Simulation summary

| crystal | system | functional | remark | A_iso(⁶⁹Ga) [MHz] | ⁶⁹Ga hyperfine tensor principal component with the smallest absolute value [MHz] | gallium-69 principal hyperfine parameter A of intermediate magnitude [MHz] | ⁶⁹Ga HFC tensor principal value of greatest magnitude [MHz] |
|---|---|---|---|---|---|---|---|
| InGaZnO4 quenched into the amorphous state at 3 K ps⁻¹ | Ga atom (neighbours O at 1.78, 1.80 and 1.81 Å; nearest metal Ga at 2.58 Å; 1.83 Å from the defect) at an O vacancy (charge +1; the missing O was bonded to 3 Ga; nearest metals Ga at 1.8 Å, Ga at 2.0 Å, Ga at 2.4 Å, Ga at 2.8 Å and Zn at 3.4 Å) | HSE06 on r2SCAN geometries | not checked against measurements; a learned potential made the glass; this method's Ga and In couplings were 30 to 70% too small in two measured radicals; the isotropic part lacks core polarization; this form is never the stable one in HSE06 | 195 | 141 | 150 | 294 |